| Formula | Space group | Case | Functional | Remark | Result |
|---|---|---|---|---|---|
| bare NiSi (010) substrate (Pnma axes, b < a, c) | - | surface Si atom (bonded to H, 4 Ni and Si; 0.2 Å above the adsorbate-free surface's top heavy atom) beside reacted BuSH (split into C4H9S (on Si) and H (on Si)), coverage 0.89 per nm² | r2SCAN ΔSCF on r2SCAN+rVV10 geometries | its lab check passed, but had no case like this; the thin slab distorts; the surface is metastable, as it has a lower form; other products may be lower | Si 2p3/2 BE (vs. E_F, one-point calibration to experiment) 99.14 eV; binding energy offset of the silicon 2p3/2 photoemission peak from the substrate's own peak -0.42 eV; Si 2p3/2 initial-state shift vs. the substrate line -0.53 eV; Si 2p3/2 final-state shift vs. the substrate line 0.11 eV |
| N2H4* → NH2NH* + H* on Mo(321) already carrying 10.8 × 10¹⁴ F adatoms/cm² | - | 1.11 nm² cell | r2SCAN+rVV10//rev-vdW-DF2 | the same calculation in rev-vdW-DF2 missed its lab check on clean surfaces' barriers; any barrier to entering the layer is left out | E_TS relative to the gas-phase reactant -0.66 eV |
| the aqueous oxidation of the Ge-Si bond of GeH2(OH)-SiH3 (a cluster model of SiGe) by H2O2 with F⁻ | - | 3 further explicit waters, etchant at 1 mol/L, its parts already together, multistep oxidation | ωB97M-V/SMD//B3LYP-D4 | this method missed its lab check; ωB97M-V's barriers for Ge and SiGe are far above those from measured etch rates | overall free-energy barrier ΔG‡ (25 °C, largest climb from the reactants or any earlier minimum) 81.7 kJ mol⁻¹; lg(k/s⁻¹) per bond from Eyring theory at 25 °C and c(preassociated etchant) = 1 mol/L -1.5 |
| cubic O3Y2 | #206 | diffusion of interstitial Sn, path: the lowest for long-range travel, charge +4 | HSE06 | not checked against measurements | lowest principal value of the elastic dipole difference, saddle point minus orientation-averaged ground state (positive = expansive) -8.9 eV; ΔP_2 (ΔP_1 ≤ ΔP_2 ≤ ΔP_3), principal values of the saddle-point elastic dipole minus the orientation-averaged ground-state dipole, positive = expansive 9.1 eV; maximum eigenvalue of the elastic dipole difference P_saddle − ⟨P_gs⟩, with ⟨ ⟩ the average over orientations (positive = expansive) 22.5 eV |
| amorphous In-Zn oxide (In:Zn = 1:3) | - | In atom (with a share of the trapped electrons; neighbours O at 2.15, 2.18, 2.33 and 2.50 Å; H at 2.40 Å; nearest metal Zn at 2.94 Å; 1.75 Å from the defect) at an O vacancy holding one H (charge -1; as H on metal; the missing O was bonded to 1 In and 3 Zn; nearest metals In at 1.7 Å, Zn at 1.9 Å, Zn at 2.0 Å, Zn at 2.2 Å and Zn at 3.1 Å) | r2SCAN ΔSCF | not checked against measurements; a learned potential made the glass; it may ionize in a larger cell; metals trap two of the electrons, and in HSE06 such forms are almost never as stable as charge +1; without the cell's charged background, about 0.2 eV higher per unit of positive charge | indium 3d core-level binding energy minus its mean value in the film without defects -0.52 eV |
| the reaction Ru(CO)4* → Ru(CO)3* + CO* on Al-terminated RuAl(100) precovered with 7.4 CO per nm² | - | 1.07 nm² cell | harmonic transition-state theory on rev-vdW-DF2 | this method missed its lab check on clean surfaces' barriers; an adsorbed state may be short-lived; may be too fast, as any rise to the separated fragments isn't counted | log10 of the rate constant of the forward reaction in s⁻¹ at 200 °C 11.5; log10 of the rate constant of the forward reaction in s⁻¹ at 300 °C 11.7; log10 of the rate constant of the forward reaction in s⁻¹ at 400 °C 11.9 |
| Si-I | - | Ge–Te complex (GeSi–TeSi), charge +1, spin 1/2, about C3v symmetry, nucleus: Si with 4 Si at 2.35 to 2.36 Å, 8.17 Å from the atom with the most spin, mean of 6 alike | PBEsol on HSE06 geometries | probably depends on the cell's size; sensitive to the k-mesh | net spin within the atom's Voronoi cell 0.005 electrons |
| hydroxylated monoclinic HfO2(-111), with 2.3 terminal OH, 2.3 bridging OH and 2.3 H2O per nm² | - | reaction O-H* + InMe3 → O-InMe2* + CH4 (first ligand exchange), 1.31 nm² cell | r2SCAN+rVV10 | this method missed its lab check on barriers; other bonds change too | activation energy from the adsorbed state 0.58 eV; overall barrier height, largest energy difference between any state and a later, higher one, counting desorption 0.58 eV |
| HfO4Zr | #7 | Sr–Y complex (SrHf–YHf), polar orthorhombic phase, Hf and Zr in alternate (001) planes, charge 0, spin 1/2, about C1 symmetry, nucleus: Zr with 7 O at 2.06 to 2.23 Å, 2.13 Å from the atom with the most spin | HSE06 | a lower, rearranged state exists; the isotropic part is numerically unsure by about 3 MHz; the isotropic part lacks core polarization | isotropic hyperfine parameter a for zirconium-91 13.5 MHz |
| Na and In co-doped wurtzite ZnO (25% and 25% of cation sites, respectively) | - | stress-free, one quasi-random Zn24Na12In12O48 cell | r2SCAN+rVV10 | - | density (ρ) 5.300 g/cm³; effective polar-mode frequency perpendicular to the c-axis 313 1/cm; effective polar phonon frequency parallel to c 259 1/cm |
| amorphous In-Ga-Zn oxide (In:Ga:Zn = 1:4:1) | - | O atom (bonded to 1 In, 1 Ga and 2 Zn; 3.43 Å from the defect) at an O vacancy holding one H (charge +1; as H on metal; the missing O was bonded to 2 Ga; nearest metals Ga at 1.8 Å, Ga at 2.4 Å, Zn at 2.7 Å, Ga at 2.9 Å and Zn at 3.0 Å) | LAK on r2SCAN geometries | such values missed their lab check; a learned potential made the glass | ¹⁷O quadrupolar coupling constant C_Q -1.82 MHz |
| clean p(2×2)-reconstructed Si0.5Ge0.5(100) surface with asymmetric dimers | - | W atom (in F5W; bonded to 5 F, and to 2 Ge of the surface) of reacted WF6 (split into F5W (on Ge and Si) and F (on Si)), coverage 0.82 per nm² | HSE06 ΔSCF on r2SCAN+rVV10 geometries | not checked against measurements; one random arrangement of the alloy; other products may be lower; less sure, as electrons probably drifted into a level that the hole pulls down; less sure for a transition metal in a compound | W 4f7/2 core-level shift with respect to W bound to 6 F atoms in gaseous WF6 -6.55 eV |